First-principles data

ZrSOI2 (space group P-1) / HSE06+D3 / enthalpy of mixing ΔH_mix from the P-1 end members ZrS2I2 and ZrO2I2: -75.95 meV/atom